Task: estimate the RPBE at r2SCAN's lattice result for Be on Si's site in diamond cubic Si in Fd-3m (charge -2, Td symmetry).
Answer: mean distance from Be to 4 Si neighbours (for the defect's Be, 64-site cell, one k-point) 2.198 Å